PET-MAD-S 1.6+D3(BJ) (machine-learned potential) predicts that GeBi6Te10 (space group R-3m) has a G_VRH of 17.80 GPa, a VRH-averaged elastic modulus E of 44.50 GPa, an elastic stiffness c11 of 59.57 GPa, an elastic stiffness c12 of 15.72 GPa, an elastic stiffness c13 of 19.50 GPa and an elastic stiffness c33 of 41.34 GPa. PET-OMAD-S (machine-learned potential) gives Nb8Pb (space group I4/mmm) a G_VRH of 32.23 GPa, a VRH-averaged elastic modulus E of 89.90 GPa, an elastic stiffness c11 of 168.8 GPa, an elastic stiffness c12 of 136.1 GPa, an elastic stiffness c13 of 115.2 GPa and an elastic stiffness c33 of 213.7 GPa. HSE06 predicts that Sc4Ag2CuAl (space group R-3m) (remark: doubtful: differences from other cells or methods may come from unequal k-meshes, smearings or other settings) has a G_VRH of 41.42 GPa, a VRH-averaged elastic modulus E of 106.9 GPa, an elastic stiffness c11 of 150.1 GPa, an elastic stiffness c12 of 61.55 GPa, an elastic stiffness c13 of 43.68 GPa and an elastic stiffness c33 of 164.7 GPa. r2SCAN predicts that RuPt4NiSi4 (space group Amm2) has a G_VRH of 63.61 GPa, a VRH-averaged elastic modulus E of 173.0 GPa, a Hill-averaged Poisson ratio of 0.360, a v_L (polycrystal) of 4.873 km s⁻¹, a S-wave velocity of the polycrystalline material of 2.279 km s⁻¹ and a Debye temperature derived from elastic moduli of 314.9 K. rev-vdW-DF2 gives GeGaBiSe (space group P3m1) a G_VRH of 17.36 GPa, a VRH-averaged elastic modulus E of 44.05 GPa, an elastic stiffness c11 of 76.19 GPa, an elastic stiffness c12 of 21.69 GPa, an elastic stiffness c13 of 21.94 GPa and an elastic stiffness c33 of 30.65 GPa. PET-MAD-S 1.6+D3(BJ) (machine-learned potential) predicts that CsNaLiSb (space group P21/m) has a G_VRH of 7.29 GPa, a VRH-averaged elastic modulus E of 18.28 GPa, a Hill-averaged Poisson ratio of 0.254, a v_L (polycrystal) of 2.609 km s⁻¹, a S-wave velocity of the polycrystalline material of 1.498 km s⁻¹ and a Debye temperature derived from elastic moduli of 149.5 K. MACE-MPA-0 (machine-learned potential) gives Ca3SO6 (space group R-3) (on the lattice of Ca3SeO6) a G_VRH of 52.18 GPa, a VRH-averaged elastic modulus E of 126.8 GPa, an elastic stiffness c11 of 152.9 GPa, an elastic stiffness c12 of 31.94 GPa, an elastic stiffness c13 of 27.17 GPa and an elastic stiffness c33 of 191.0 GPa. MACE-MPA-0 (machine-learned potential) predicts that MgCdMn4S2Se4 (space group P1) (remark: not the ground state) has a G_VRH of 12.91 GPa, a VRH-averaged elastic modulus E of 35.30 GPa, a Hill-averaged Poisson ratio of 0.367, a v_L (polycrystal) of 3.937 km s⁻¹, a S-wave velocity of the polycrystalline material of 1.807 km s⁻¹ and a Debye temperature derived from elastic moduli of 205.2 K. EAM (force field) predicts that Co3Cu2Pd2Ni (space group P-4m2) has a G_VRH of 50.73 GPa, a VRH-averaged elastic modulus E of 136.5 GPa, an elastic stiffness c11 of 178.8 GPa, an elastic stiffness c12 of 130.2 GPa, an elastic stiffness c13 of 130.6 GPa and an elastic stiffness c33 of 185.6 GPa. MACE-MPA-0 (machine-learned potential) gives Nb2PtAl3 (space group R-3m) a G_VRH of 86.07 GPa, a VRH-averaged elastic modulus E of 217.3 GPa, an elastic stiffness c11 of 269.1 GPa, an elastic stiffness c12 of 101.5 GPa, an elastic stiffness c13 of 88.76 GPa and an elastic stiffness c33 of 277.0 GPa. PBEsol gives Cs2BaZn2Se4 (space group C2/m) a G_VRH of 12.59 GPa, a VRH-averaged elastic modulus E of 30.97 GPa, a Hill-averaged Poisson ratio of 0.230, a v_L (polycrystal) of 2.709 km s⁻¹ and a S-wave velocity of the polycrystalline material of 1.605 km s⁻¹. MACE-MPA-0 (machine-learned potential) predicts that Ga4Al2As3Sb3 (space group P3m1) has a G_VRH of 25.90 GPa, a VRH-averaged elastic modulus E of 66.85 GPa, an elastic stiffness c11 of 93.75 GPa, an elastic stiffness c12 of 35.08 GPa, an elastic stiffness c13 of 29.08 GPa and an elastic stiffness c33 of 104.9 GPa.